Simulation summary

monoclinic HfO2 (P21/c), interstitial P, charge +3; HSE06; on-site force constant of P along the softest direction 37.6 eV/Å²; on-site force constant of P along the intermediate principal axis 44.6 eV/Å²; on-site force constant of P along the stiffest direction 51.3 eV/Å²